Within r2SCAN+rVV10, atomic O adsorbed on bare Al(111) (coverage 0.91 per nm²) (remark: some Bader basins are ill defined) is found to have a net Bader charge on the adsorbate of -1.83 e.
Ti(NH2)Cl2 on N/Ti-terminated TiN(100) was studied in rev-vdW-DF2, where its net Bader charge on the adsorbate equals -0.27 e, its work function change on adsorption (one adsorbate per 1.07 nm²) equals 0.34 eV and its highest harmonic wavenumber of the adsorbate equals 3433 cm-1.
Mo(CO)6(ads) on NH-precovered Mo(110) with a NH areal density of 9.1 × 10^14 cm⁻² (supercell area of 1.75 nm²) was studied in rev-vdW-DF2, where its net Bader charge on the adsorbate equals -3.17 e, its work function change on adsorption equals 0.88 eV and its highest harmonic wavenumber of the adsorbate equals 1963 cm-1.
Within r2SCAN+rVV10, Bi(OtBu)3 adsorbed on α-cristobalite SiO2(101) with 4.9 single silanols per nm² (0.61 intact molecules per nm²) is found to have a net Bader charge on the adsorbate of 0.12 e and a vacuum level shift on adsorption of -0.34 eV.
the CH2CHCCH2 adsorbate on Rh(211) was studied in rev-vdW-DF2, where its net Bader charge on the adsorbate equals -0.34 e, its work function change on adsorption (one adsorbate per 1.07 nm²) equals -0.42 eV and its highest harmonic wavenumber of the adsorbate equals 3010 cm-1.
ZrCl4 adsorbed on amorphous Al2O3 with 7.2 F per nm² (0.90 intact molecules per nm²) was studied in r2SCAN+rVV10 (remark: one small patch, and a learned potential made the glass; the surface is metastable, as it has a lower form; a bond of the surface opens), where its net Bader charge on the adsorbate equals -0.04 e and its vacuum level shift on adsorption equals 0.28 eV.
Within rev-vdW-DF2, a CNH surface species on tetragonal MoSi2(110) with Mo and Si in the outermost layer is found to have a net Bader charge on the adsorbate of -1.71 e, a work function change on adsorption (one adsorbate per 1.25 nm²) of 0.09 eV and a highest harmonic wavenumber of the adsorbate of 3300 cm-1.
Within r2SCAN+rVV10, benzene adsorbed on amorphous HfO2 with 6.7 OH per nm² (0.84 intact molecules per nm²) (remark: one small patch, and a learned potential made the glass) is found to have a net Bader charge on the adsorbate of 0.02 e and a vacuum level shift on adsorption of -0.03 eV.
Within rev-vdW-DF2, adsorbed Al(CH3CH(CH2)CH3)Cl on CoAl(110) with mixed Al/Co termination is found to have a net Bader charge on the adsorbate of 0.49 e, a work function change on adsorption (one adsorbate per 0.91 nm²) of -0.33 eV and a highest harmonic wavenumber of the adsorbate of 2994 cm-1.
Within rev-vdW-DF2, CHCHCCH adsorbed on θ-CuAl2(001) with Al termination is found to have a net Bader charge on the adsorbate of -2.48 e, a work function change on adsorption (one adsorbate per 1.46 nm²) of -0.01 eV and a highest harmonic wavenumber of the adsorbate of 3009 cm-1.
Within r2SCAN+rVV10, Si(OEt)4 adsorbed on bare NiAl(110) (1.08 intact molecules per nm²) (remark: partly dissociated, with a bond stretched by over 18%) is found to have a net Bader charge on the adsorbate of -1.10 e and a work function change on adsorption of -1.46 eV.
the hydrogen adatom on unpassivated Si(100) with dimers buckled in a p(2×2) pattern (0.85/nm² coverage) was studied in r2SCAN+rVV10, where its net Bader charge on the adsorbate equals -0.66 e, its vacuum level shift on adsorption equals -0.08 eV and its magnitude of the adsorbate's Hirshfeld spin moment equals 0.00 μB.
Mo((CH3)3CN)2(HN(CH3)2)(N(CH3)2)(NH2) adsorbed on Mo/N-terminated β-Mo2N(001) was studied in rev-vdW-DF2 (remark: some starts fell apart, so it may be short-lived), where its net Bader charge on the adsorbate equals -1.28 e, its work function change on adsorption (one adsorbate per 1.62 nm²) equals -1.37 eV and its highest harmonic wavenumber of the adsorbate equals 3437 cm-1.
Ru(EtCp)2 adsorbed on fluorinated wurtzite ZnO(10-10), with 11.9 F per nm² (0.50 intact molecules per nm²) was studied in r2SCAN+rVV10 (remark: the surface is metastable, as it has a lower form; a bond of the surface opens), where its net Bader charge on the adsorbate equals 0.44 e and its vacuum level shift on adsorption equals -1.64 eV.
CH2CN adsorbed on the (10-12) facet of TaSi2 with Si as the terminating layer was studied in rev-vdW-DF2, where its net Bader charge on the adsorbate equals -1.93 e, its work function change on adsorption (one adsorbate per 1.53 nm²) equals -0.13 eV and its highest harmonic wavenumber of the adsorbate equals 3124 cm-1.
Cp adsorbed on Ni/Si-terminated NiSi(111) precovered with 13.0 Si per nm² (supercell area of 1.16 nm²) was studied in rev-vdW-DF2, where its net Bader charge on the adsorbate equals -1.73 e, its work function change on adsorption equals -0.34 eV and its highest harmonic wavenumber of the adsorbate equals 3106 cm-1.
Within r2SCAN+rVV10, atomic O adsorbed on fluorinated monoclinic ZrO2(001), with 7.5 bridging F per nm² (0.93/nm² coverage) is found to have a net Bader charge on the adsorbate of -0.63 e, a vacuum level shift on adsorption of 0.01 eV and a magnitude of the adsorbate's Hirshfeld spin moment of 0.00 μB.
Within rev-vdW-DF2, atomic O adsorbed on Ru(10-11) is found to have a net Bader charge on the adsorbate of -0.84 e, a work function change on adsorption (one adsorbate per 0.93 nm²) of 0.16 eV and a highest harmonic wavenumber of the adsorbate of 542 cm-1.
Within rev-vdW-DF2, adsorbed CH2CHCH on Si-terminated C54-TiSi2(111) is found to have a net Bader charge on the adsorbate of -1.36 e, a work function change on adsorption (one adsorbate per 1.36 nm²) of -0.30 eV and a highest harmonic wavenumber of the adsorbate of 3048 cm-1.
Within rev-vdW-DF2, the CH2C(C)OH adsorbate on Cu(111) is found to have a net Bader charge on the adsorbate of -0.47 e, a work function change on adsorption (one adsorbate per 0.9 nm²) of 0.08 eV and a highest harmonic wavenumber of the adsorbate of 3523 cm-1.
the Ni(CH3NC(CH3)NCH2) adspecies on (111)-oriented Ni was studied in rev-vdW-DF2, where its net Bader charge on the adsorbate equals -0.27 e, its work function change on adsorption (one adsorbate per 0.85 nm²) equals -1.64 eV and its highest harmonic wavenumber of the adsorbate equals 3060 cm-1.
SiH3SiH2SiH2 adsorbed on Si-terminated tetragonal WSi2(112) was studied in rev-vdW-DF2, where its net Bader charge on the adsorbate equals 0.01 e, its work function change on adsorption (one adsorbate per 1.24 nm²) equals -0.01 eV and its highest harmonic wavenumber of the adsorbate equals 2139 cm-1.
Within rev-vdW-DF2, the CH2CNHCH2 adsorbate on Co(0001) is found to have a net Bader charge on the adsorbate of -0.65 e, a work function change on adsorption (one adsorbate per 0.85 nm²) of -1.09 eV and a highest harmonic wavenumber of the adsorbate of 3338 cm-1.
Within rev-vdW-DF2, Ta(NH2)(HI) adsorbed on N-terminated ε-TaN(10-11) is found to have a net Bader charge on the adsorbate of 0.60 e, a work function change on adsorption (one adsorbate per 1.12 nm²) of -0.59 eV and a highest harmonic wavenumber of the adsorbate of 3435 cm-1.